DFT results

In2Ni3Se2 shandite / derived from the RPA on formation and cohesion (on PBEsol's orbitals) / RPA-calculated energy of formation per atom of selenium -1.21 eV